Calculated properties

compound & case & functional & remark & new Si-H bond length in the product [Å] \\
\hline
(110)-oriented silicon in which every top surface atom carries one H atom & etch step (*Si)SiH3 → *SiH + SiH2(g) (SiH2 leaving; once the site has reacted with 2 H2), 1.25 nm² cell & r2SCAN+rVV10 & may include the relief of strain in an etched pit & 1.49 \\